Simulation summary

Crystal  Space group  System  Theory  Remark  Surface energy per unit area [J m⁻²]
orthorhombic V<sub>20</sub>Si<sub>4</sub>C<sub>7</sub>As (001) surface  Cmm2, No. 35  -  r²SCAN  -  2.43
monoclinic Ag<sub>4</sub>TeO<sub>5</sub> (100) surface  C2/c, No. 15  -  r²SCAN  -  0.52
cubic zirconium dodecaboride (311) surface  Fm-3m, No. 225  -  r2SCAN+rVV10  -  3.20
monoclinic Cu<sub>5</sub>Ge<sub>2</sub>Se<sub>7</sub> (112) surface  C2, No. 5  -  r²SCAN  -  0.45
Li3Ag3Sn  P63/m  (12-30) surface  r2SCAN+rVV10  -  0.91
cubic boron arsenide (331) surface  F-43m, No. 216  -  r2SCAN+rVV10  may be polar  2.11
rhombohedral InGeO<sub>2</sub> (01-15) surface  R-3m, No. 166  -  r²SCAN  -  0.32
tetragonal La<sub>2</sub>Pd<sub>4</sub>GaGe<sub>3</sub> (104) surface  P4mm, No. 99  -  r²SCAN  -  1.06
orthorhombic MnFe<sub>4</sub>Si<sub>3</sub> (001) surface  Amm2, No. 38  -  r²SCAN  -  2.03
orthorhombic Ca<sub>3</sub>Cu<sub>4</sub>Sn<sub>4</sub> (110) surface  Immm, No. 71  -  r²SCAN  -  0.89
tetragonal Cu<sub>3</sub>GeS<sub>4</sub> (101) surface  I-42m, No. 121  -  r²SCAN  -  0.58
NaCl-type zirconium monoarsenide (100) surface  -  -  r2SCAN+rVV10  -  0.86
triclinic Ag<sub>8</sub>Cd<sub>15</sub>Ga<sub>8</sub>SnS<sub>32</sub> (01-1) surface  P1, No. 1  -  r²SCAN  -  0.30
LaCo2GeC  Cmcm  (112) surface  r²SCAN  -  1.23
monoclinic Ga<sub>5</sub>As<sub>3</sub>Te<sub>3</sub> (13-3) surface  Cm, No. 8  -  r2SCAN+rVV10  -  0.71
monoclinic LaSbS<sub>3</sub> (021) surface  P2<sub>1</sub>/c, No. 14  -  r²SCAN  -  0.34
rhombohedral Sr<sub>3</sub>Ga<sub>2</sub>O<sub>6</sub> (01-12) surface  R-3m, No. 166  -  r²SCAN  perhaps lowered by a distortion  1.01
hexagonal triazidoheptazine (11-21) surface  P6<sub>3</sub>/m, No. 176  -  r2SCAN+rVV10  -  0.18
α-SrCN2  Pnma  (100) surface  r2SCAN+rVV10  -  0.54
triclinic Sc<sub>4</sub>Ti<sub>3</sub>O<sub>12</sub> (112) surface  P-1, No. 2  -  r²SCAN  -  0.91
cubic strontium nickelate (211) surface  -  -  r²SCAN  -  0.90
NiCd  Fd-3m  (111) surface  r²SCAN  -  1.03
PtCd2In  P63/mmc  (11-26) surface  RPBE  -  0.58
monoclinic Ga<sub>7</sub>BSe<sub>20</sub> (10-1) surface  Cm, No. 8  -  r2SCAN+rVV10  may be polar  0.25
Ta<sub>2</sub>GaC MAX phase (20-21) surface  -  -  r²SCAN  -  2.22
tetragonal Bi<sub>2</sub>ZnO<sub>4</sub> (100) surface  P4/ncc, No. 130  -  r²SCAN  -  0.10
α-strontium pyrovanadate (001) surface  -  -  r²SCAN  -  0.48
orthorhombic Hf<sub>3</sub>Pd<sub>4</sub>As<sub>4</sub> (121) surface  Immm, No. 71  -  r²SCAN  -  0.69
monoclinic SbS (021) surface  P2<sub>1</sub>/c, No. 14  -  r2SCAN+rVV10  -  0.19
orthorhombic Ag<sub>8</sub>Hg<sub>3</sub>FeGe<sub>4</sub>O<sub>16</sub> (011) surface  Imm2, No. 44  -  r²SCAN  -  0.45
cubic rhodium ditelluride (100) surface  Pa-3, No. 205  -  r²SCAN  -  0.44
Hf2Al  I4/mcm  (201) surface  PBEsol  -  2.08